Calculated properties

| Crystal | Case | Functional | Remark | Result |
|---|---|---|---|---|
| amorphous InGaZnO4 (cooled at 270 K/ps) | O atom (bonded to 2 In and 1 Zn; to 2 In and 2 Zn without the defect; 2.90 Å from the defect) at interstitial H (charge +1; as a hydroxyl; nearest metals In at 2.7 Å, Zn at 2.8 Å, In at 2.8 Å, In at 3.1 Å and In at 3.1 Å) | r2SCAN | such values missed their lab check; a learned potential made the glass; includes a lasting rearrangement of the glass | quadrupole coupling C_Q of ¹⁷O 3.59 MHz; field-gradient asymmetry η 0.11 |
| amorphous In-Ga-Zn oxide (In:Ga:Zn = 2:3:1) | O atom (bonded to 1 In and 2 Ga at 1.85 to 2.15 Å), defect-free, quenched sample 1 | LAK on r2SCAN geometries | such values missed their lab check; a learned potential made the glass | quadrupole coupling C_Q of ¹⁷O 4.51 MHz |